Q: What does r2SCAN give for interstitial H in amorphous In-Ga-Zn oxide (In:Ga:Zn = 1:1:4) (remark: a learned potential made the glass; not checked against measurements; the RPA puts such levels lower in energy; some of its traps are shallow in r2SCAN, and may ionise in a larger cell)?
A: The σ[ε(+1/-1)] over samples, each charge at its lowest-energy site is 0.27 eV.

Q: What does HSE06 give for O vacancy in the vicinity of the a-InGaZnO₄/a-HfO₂ interface (2.0 Å from interface 2 in a-InGaZnO₄, coordinated by 2 Ga, 1 In and 1 Zn) (remark: one site in one model; one charge is only metastable; the glass itself may hold the carrier; a nearby site is lower; a lower state of another sort isn't counted; not converged with the cell's size; a lower structure may be missing; this method missed its lab check; includes rebonding)?
A: The mass-weighted distortion ΔQ (+2/0) is 22.4 amu^½ Å.

Task: estimate the LDA result for anion-doped polar o-ZrO₂ with 3.12% of the anion sites occupied by N and 1.56% of the O sites vacant as charge compensation ((001)-oriented film, +2% biaxial strain, Zr₃₂O₆₁N₂ supercell) (remark: not checked against measurements).
Answer: calculated band gap Eg (counting any defect levels) 3.1 eV

Task: estimate the CCSD(T)//ωB97X-D3(BJ) result for gaseous Ta(NH2) (name: amidotantalum) (remark: not checked against measurements; not a one-electron transition, so may not be a spectrum's first strong band).
Answer: vertical IE 7.03 eV

Task: estimate the optB88-vdW//rev-vdW-DF2 result for gamma-phase Ni₂Zn₁₁ (remark: not checked against measurements).
Answer: formation free energy at 200 °C including harmonic vibrational contributions -0.123 eV atom⁻¹, formation free energy at 300 °C including harmonic vibrational contributions -0.120 eV atom⁻¹ and formation free energy at 400 °C including harmonic vibrational contributions -0.117 eV atom⁻¹

Task: estimate the ωB97M-V/SMD//B3LYP-D4 result for Si-O bond breaking by HF in the water-solvated Si(CH₃)(OH)₂-OSiH₃ cluster model of a low-permittivity organosilicate (associative pathway, 3 additional explicit waters, etchant concentration 1 mol/L) (remark: this method missed its lab check).
Answer: product complex (PC) electronic energy relative to infinitely separated reactants -49.4 kJ mol⁻¹

Q: What does ωB97X-D3(BJ) give for the reactant complex of the gas-phase abstraction Ru(dmbd)(CO)3 + Cl → Ru(CH3C(CH2)C(CH2)CH2)(CO)3 + HCl (doublet; dmbd: 2,3-dimethylbutadiene)?
A: The interatomic distance R(C-H) for the bond cleaved during the reaction is 1.10 Å, the C-H Mayer bond order (bond broken by the reaction) is 0.94, the Cl-H internuclear distance for the bond formed in going from reactants to products is 2.56 Å and the Mayer bond order (MBO) of the Cl–H bond created during the reaction is 0.03.

Q: What does B2GP-PLYP-D3(BJ)//ωB97X-D3(BJ) give for the gas-phase electron-impact dissociative ionization SF₂Br + e⁻ → F⁺ + SFBr + 2e⁻ (remark: not checked against measurements)?
A: The Eth (thermochemical, 0 K) is 19.41 eV.

Q: What does r2SCAN give for an O atom (bonded to 3 Ga; 3.22 Å from the defect) at an O vacancy holding one H (charge -1; as H on metal; the missing O was bonded to 3 Ga; nearest metals Ga at 1.3 Å, Ga at 1.8 Å, Ga at 2.5 Å, Ga at 3.0 Å and Ga at 3.1 Å) in glassy Ga₂O₃ (remark: such values missed their lab check; a learned potential made the glass; metals trap two of the electrons, and in HSE06 such forms are almost never as stable as charge +1)?
A: The ¹⁷O C_Q is 5.50 MHz and the asymmetry parameter of the nuclear quadrupole interaction is 0.70.

Q: What does ωB97X-D3(BJ) give for the metathesis reaction TaBr₅ + Zn(C₂H₅)₂ → Ta(C₂H₅)Br₄ + Zn(C₂H₅)Br in the gas phase?
A: The first reactant's reacting Ta–Br bond length is 2.46 Å, the Mayer bond order (MBO) of the reactive Ta–Br bond in the first reactant is 1.15, the first reactant's Hirshfeld charge on tantalum is 0.48 e, the bond distance d(Zn–C) (reactant 2, reacting bond) is 1.96 Å, the MBO(Zn–C) for the reacting bond in the second reactant is 0.97 and the Zn Hirshfeld charge (reactant 2) is 0.48 e.

Q: What does scalar-relativistic MP2 give for an isolated pair of neutral Al and Ru atoms (lowest electronic state found, relative to the separate atoms) (remark: not checked against measurements)?
A: The two-body interaction energy at 1.2 Å separation is 36.04 eV, the two-body interaction energy at 1.3 Å separation is 21.99 eV, the two-body interaction energy at 1.4 Å separation is 12.67 eV, the two-body interaction energy at 1.5 Å separation is 6.575 eV, the two-body interaction energy at 1.6 Å separation is 2.686 eV and the two-body interaction energy at 1.8 Å separation is -1.403 eV.

Q: What does rev-vdW-DF2 give for Ru in place of one N atom 4.3 Å below the TiN(100) surface?
A: The Ru height above the topmost atoms of the clean surface is -4.16 Å, the displacement Δr of Ru from its nominal lattice site is 0.13 Å, the d_min(Ru–Ti) is 2.28 Å, the Bader charge on Ru is -1.17 e and the maximum displacement of the host atoms is 0.39 Å.